DFT results

crystal  symmetry  system  functional  remark  result
AgLa8Sn2  C2/m  -  BEEF-vdW  -  DOS near E_F (about ±0.4 eV) 1.342 states/eV per atom
Ge3LaPt  P2/m  -  HISS  doubtful  DOS near E_F (about ±0.2 eV) 0.244 states/eV per atom
ilmenite-type O3SiZn  R-3  Cr incorporated on the Si sublattice, 1 of 8 replaced  r²SCAN  -  net μ_spin per cell 2.001 μB; largest atomic spin magnetic moment 2.153 μB
(010) CuNbTe2 surface  P2_1/m  film 3.8 angstroms in thickness  r²SCAN  -  E_vac − E_VBM 4.46 eV
NbAu  Cmme  V substituting for Nb, 1 in 16  PBEsol  -  energy of substitution 0.35 eV
Ir5Ru4  I4/mmm  neutral missing Ru atom, Ru-rich environment, 27 atoms per supercell  PBEsol  doubtful  ΔE_f 2.81 eV
Au2CaIn2  -  (100) thin film, film thickness ~9 Å, plane indexed on the ordered lattice, Ge replacing the outermost In atoms  HSE06  doubtful  DOS near E_F (about ±0.2 eV) 0.459 states/eV per atom
Zn3STe2  Cc  -  M06  -  computed band gap 2.62 eV
S3Sb2  P2_1/c  atomically thin sheet, 1 layer thick  r²SCAN+rVV10+SOC  -  electron affinity (EA) 3.49 eV
D88 Si3Ti5  -  Nb incorporated on the Ti sublattice (15-fold site), 10% Nb substitution  r²SCAN  -  DOS near E_F (about ±0.4 eV) 0.700 states/eV per atom
AlAs2GaIn6Sb6  Cm  -  r²SCAN  -  average volume per atom 32.0 Å³ per atom
(010) GeO4Si surface  Cmmm  film 12.3 angstroms in thickness  PBEsol  -  electron affinity (EA) 5.49 eV
TlAu3O6  C2/m  -  r²SCAN+D3(BJ)  -  effective mass of electrons 1.52 m_e
TiNb2Si6  C222  In substituting for Si (next to 4 Nb, 9 Si and 1 Ti), 1 in 24  r²SCAN  -  energy of substitution 1.74 eV
Co7Ge3Si3Ti4  R3m  -  MS0  -  DOS near E_F (about ±0.4 eV) 0.754 states/eV per atom
Cu3RhZr4  R-3m  Pt incorporated on the Rh sublattice, 1 of 4 replaced  optB88-vdW  doubtful: it includes the strain energy of another functional's geometry  energy of substitution -0.40 eV
I6Mg2V  P-31m  atomically thin sheet, 1 layer thick  HSE06+D3  -  computed band gap 4.03 eV
half-Heusler TiPtGe  F-43m  Lu substituting for Pt, 25% Lu  PBEsol  doubtful: the moment doesn't fit the electron count, so bands are partly filled on this k-mesh  net μ_spin per cell 0.812 μB; largest atomic spin magnetic moment 0.140 μB
MnGa5  I4/mcm  In substituting for Ga (9-fold site), 1 in 20  MACE-MPA-0 (machine-learned potential)  -  energy of substitution 0.42 eV
AuBiCuSn  P3m1  -  PBEsol  without LO-TO splitting  top zone-centre optical mode 198 cm⁻¹
O4SiSr2  Fddd  -  rigid-ion Morse (force field)  -  bulk elastic modulus 70 GPa
C2N4Si  Pn-3m  -  GW (G0W0 from r²SCAN)  doubtful: the step to a band edge, which was taken from another method's bands, may not hold here  computed band gap 6.39 eV
Ag2LiSbSe4  I-4  Au incorporated on the Ag sublattice (site 2 of 2), 1 of 8 replaced  PBEsol0  -  computed E_LUMO − E_HOMO 1.617 eV
Sr2CaAg3  P-3m1  -  PBEsol  -  DOS near E_F (about ±0.4 eV) 0.694 states/eV per atom; arithmetic mean of the Voigt and Reuss shear moduli 16.88 GPa; Young's modulus (Voigt–Reuss–Hill average) 43.72 GPa; c11 58.80 GPa; c12 23.86 GPa; c13 23.44 GPa
Ca3Sn  P6_3/m  -  PET-OMat-S (machine-learned potential)  -  c44 21.31 GPa; Poisson's ratio (Voigt–Reuss–Hill average) 0.219; speed of sound (longitudinal, polycrystalline) 3.695 km/s; aggregate shear-wave velocity V_S 2.216 km/s; θ_D from the mean sound velocity 229.5 K
(100) Al2InNP2 surface  I-4m2  film 3.7 angstroms in thickness  r²SCAN  -  γ_surf 0.68 J/m²
Cd4MnS5  I-4  -  r²SCAN  -  largest atomic spin magnetic moment 4.362 μB
AlFe3Sc2  P6_3/mmc  -  PBEsol  -  DOS near E_F (about ±0.4 eV) 0.924 states/eV per atom; spin polarization near the Fermi level -11.44 %; largest atomic spin magnetic moment 1.410 μB
GeMn4S8  -  (001) thin film, with a thickness of about 14 Å, orientation given in the ordered crystal's own axes  PBEsol  -  net magnetic moment μ 0.29 Bohr magnetons per atom
AuCuAl  Ama2  -  HSE12s  doubtful  DOS near E_F (about ±0.4 eV) 0.215 states/eV per atom
(0001) Au4In2Sb surface  R-3m  film 13.2 angstroms in thickness  r²SCAN  -  electron work function 4.46 eV
Ge4SSeTe2  -  atomically thin sheet  PET-MAD-S 1.6 (machine-learned potential)  doubtful: it relaxed to a cell whose proportions differ from the given one's by over 8%  formation energy per atom -0.04 eV per atom